Compound & Case & Functional & Remark & Result \\
\hline
Mo(cyclo-CCHCHCHCHCH)* → Mo* + cyclo-CCHCHCHCHCH* on Mo(111) & - & harmonic transition-state theory on optB88-vdW//rev-vdW-DF2 & the same calculation in rev-vdW-DF2 missed its lab check on barriers; no saddle was found on the path & log10(k$_f$/s⁻¹) at 200 °C 2.7; log10(k$_f$/s⁻¹) at 300 °C 4.8; log10(k$_f$/s⁻¹) at 400 °C 6.3; log10 k$_b$ (s⁻¹ per site, unit coverages) at 300 °C 10.0 \\
the reaction Ru(tmm)(CO)3* → Ru(CO)3* + tmm* on Ru(0001) precovered with 10.1 O per nm² & 1.59 nm² cell, tmm: trimethylenemethane & harmonic transition-state theory on RPBE//rev-vdW-DF2 & the barrier may be far too high, as the path may not begin at the reactant's lowest pose; DFT didn't follow the whole path; may be too fast, as any rise to the separated fragments isn't counted; the reactant is unbound in this method, so this means little & log10(k$_f$/s⁻¹) at 200 °C -4.1; log10(k$_f$/s⁻¹) at 300 °C -1.0; log10(k$_f$/s⁻¹) at 400 °C 1.2 \\